r2SCAN run on LaAg8Sn3 (P3m1) finished: mean Bader effective charge QB of La = 1.52 e, mean Bader effective charge QB of Ag = -0.20 e, mean Bader effective charge QB of Sn = 0.03 e
r2SCAN+rVV10 run on RaPb2(CO3)2F2 (R-3m) finished: mean Bader effective charge QB of Ra = 1.77 e, mean Bader effective charge QB of Pb = 1.48 e, mean Bader effective charge QB of C = 2.34 e, mean Bader effective charge QB of O = -1.30 e, mean Bader effective charge QB of F = -0.80 e
r2SCAN run on tetragonal CaSc2Mg (P4mm, no. 99) finished: mean Bader effective charge QB of Ca = 1.11 e, mean Bader effective charge QB of Mg = -0.88 e
r2SCAN+rVV10 run on monoclinic Au3Sb2F18 (P2_1/c, no. 14) finished: mean Bader effective charge QB of Au = 1.51 e, mean Bader effective charge QB of Sb = 3.40 e, mean Bader effective charge QB of F = -0.63 e
r2SCAN run on rhombohedral La2Mg15Ag2 (R-3m, no. 166) finished: mean Bader effective charge QB of La = 1.18 e, mean Bader effective charge QB of Ag = -1.64 e
r2SCAN+rVV10 run on trigonal sodium bismuthide (P-3c1, no. 165) finished: mean Bader effective charge QB of Na = 0.77 e, mean Bader effective charge QB of Bi = -2.31 e
r2SCAN+rVV10 run on triclinic NaIBr3 (P-1, no. 2) finished: mean Bader effective charge QB of Na = 0.89 e, mean Bader effective charge QB of I = 0.30 e, mean Bader effective charge QB of Br = -0.39 e
r2SCAN run on Ni12PtSb3 (P4/mmm) finished: mean Bader effective charge QB of Ni = -0.02 e, mean Bader effective charge QB of Pt = -0.68 e, mean Bader effective charge QB of Sb = 0.31 e
r2SCAN+rVV10 run on monoclinic Ba6BiAs2Cl3 (C2/m, no. 12) finished: mean Bader effective charge QB of Ba = 1.36 e, mean Bader effective charge QB of Bi = -1.77 e, mean Bader effective charge QB of As = -1.87 e, mean Bader effective charge QB of Cl = -0.89 e
r2SCAN+U run on rhombohedral K2LiNiCl6 (R-3m, no. 166) finished: mean Bader effective charge QB of K = 0.89 e, mean Bader effective charge QB of Li = 0.91 e, mean Bader effective charge QB of Ni = 1.17 e, mean Bader effective charge QB of Cl = -0.64 e
r2SCAN run on tetragonal CsCu4Se3 (P4/mmm, no. 123) finished: mean Bader effective charge QB of Cs = 0.78 e, mean Bader effective charge QB of Cu = 0.42 e, mean Bader effective charge QB of Se = -0.82 e
r2SCAN+U run on monoclinic Mn3O4F2 (C2/m, no. 12) finished: mean Bader effective charge QB of Mn = 1.97 e, mean Bader effective charge QB of O = -1.10 e, mean Bader effective charge QB of F = -0.76 e
r2SCAN+rVV10 run on hexagonal Y6WBi2 (P-62m, no. 189) finished: mean Bader effective charge QB of Y = 1.33 e, mean Bader effective charge QB of W = -3.91 e, mean Bader effective charge QB of Bi = -2.04 e
r2SCAN run on tetragonal RbTl(SH)2 (I4/m, no. 87) finished: mean Bader effective charge QB of Rb = 0.83 e, mean Bader effective charge QB of Tl = 0.59 e, mean Bader effective charge QB of H = -0.06 e, mean Bader effective charge QB of S = -0.65 e
r2SCAN+rVV10 run on monoclinic C13H10Cl2N2O (C2/c, no. 15) finished: mean Bader effective charge QB of C = 0.22 e, mean Bader effective charge QB of H = 0.16 e, mean Bader effective charge QB of O = -1.29 e, mean Bader effective charge QB of N = -1.33 e, mean Bader effective charge QB of Cl = -0.25 e
r2SCAN+U run on cubic Cs2LiCeI6 (Fm-3m, no. 225) finished: mean Bader effective charge QB of Cs = 0.87 e, mean Bader effective charge QB of Li = 0.91 e, mean Bader effective charge QB of Ce = 1.85 e, mean Bader effective charge QB of I = -0.75 e
r2SCAN run on tetragonal CaSc2GaO (P4/mmm, no. 123) finished: mean Bader effective charge QB of Ca = 1.25 e, mean Bader effective charge QB of Sc = 1.35 e, mean Bader effective charge QB of Ga = -2.38 e, mean Bader effective charge QB of O = -1.58 e
r2SCAN+rVV10 run on monoclinic Y6AsP2Te3 (C2/m, no. 12) finished: mean Bader effective charge QB of Y = 1.74 e, mean Bader effective charge QB of As = -1.99 e, mean Bader effective charge QB of P = -2.10 e, mean Bader effective charge QB of Te = -1.42 e
r2SCAN+rVV10 run on RbLaMnS3 (Cmcm) finished: mean Bader effective charge QB of Rb = 0.83 e, mean Bader effective charge QB of La = 1.90 e, mean Bader effective charge QB of Mn = 1.12 e, mean Bader effective charge QB of S = -1.28 e
r2SCAN run on orthorhombic SrNiPu2N4 (Cmcm, no. 63) finished: mean Bader effective charge QB of Sr = 1.49 e, mean Bader effective charge QB of Ni = 0.60 e, mean Bader effective charge QB of Pu = 1.98 e, mean Bader effective charge QB of N = -1.51 e
r2SCAN run on tetragonal Ti2VGa2 (P4/mbm, no. 127) finished: mean Bader effective charge QB of Ti = 1.21 e, mean Bader effective charge QB of V = 0.41 e, mean Bader effective charge QB of Ga = -1.42 e
r2SCAN run on Ba3PdAg (Cmcm) finished: mean Bader effective charge QB of Ba = 1.01 e, mean Bader effective charge QB of Pd = -1.65 e, mean Bader effective charge QB of Ag = -1.39 e
r2SCAN run on tetragonal La3Cu4As4O2 (I4/mmm, no. 139) finished: mean Bader effective charge QB of La = 1.86 e, mean Bader effective charge QB of Cu = 0.14 e, mean Bader effective charge QB of As = -0.86 e, mean Bader effective charge QB of O = -1.35 e
r2SCAN+rVV10 run on monoclinic Mg2InBi2 (P2_1/m, no. 11) finished: mean Bader effective charge QB of Mg = 1.50 e, mean Bader effective charge QB of In = 0.10 e, mean Bader effective charge QB of Bi = -1.55 e
r2SCAN run on MoMnIr6 (P4/mmm) finished: mean Bader effective charge QB of Mo = 1.26 e, mean Bader effective charge QB of Mn = 1.04 e, mean Bader effective charge QB of Ir = -0.38 e
r2SCAN+rVV10 run on BiCmBr6 (C2) finished: mean Bader effective charge QB of Bi = 1.52 e, mean net atomic charge of curium from Bader analysis = 1.93 e, mean Bader effective charge QB of Br = -0.58 e
r2SCAN+rVV10 run on monoclinic Fr2Ag2SeS (P2_1/m, no. 11) finished: mean Bader effective charge QB of Fr = 0.80 e, mean Bader effective charge QB of Ag = 0.13 e, mean Bader effective charge QB of Se = -0.88 e, mean Bader effective charge QB of S = -0.97 e
r2SCAN run on trigonal BaLa4Ti4O15 (P-3c1, no. 165) finished: mean Bader effective charge QB of Ba = 1.56 e, mean Bader effective charge QB of La = 2.17 e, mean Bader effective charge QB of Ti = 2.31 e, mean Bader effective charge QB of O = -1.30 e
r2SCAN run on hexagonal BaGaAsO (P6_3mc, no. 186) finished: mean Bader effective charge QB of Ba = 1.50 e, mean Bader effective charge QB of Ga = 0.99 e, mean Bader effective charge QB of As = -1.11 e, mean Bader effective charge QB of O = -1.39 e
r2SCAN run on monoclinic LaCoC (P2_1/c, no. 14) finished: mean Bader effective charge QB of La = 1.32 e, mean Bader effective charge QB of Co = -0.04 e, mean Bader effective charge QB of C = -1.28 e
r2SCAN+U+rVV10 run on trigonal LiTlMnCl6 (P312, no. 149) finished: mean Bader effective charge QB of Li = 0.91 e, mean Bader effective charge QB of Tl = 1.42 e, mean Bader effective charge QB of Mn = 1.48 e, mean Bader effective charge QB of Cl = -0.63 e
r2SCAN run on tetragonal TaPd12In3 (P4/mmm, no. 123) finished: mean Bader effective charge QB of Ta = 1.65 e, mean Bader effective charge QB of Pd = -0.34 e, mean Bader effective charge QB of In = 0.83 e